Calculated properties

Within SevenNet-l3i5 (machine-learned potential), the (010) surface plane of Ag2Au2AsF [No. 43] (slab thickness = 10.7 Å) is found to have a surface energy per unit area of 0.03 J/m^2.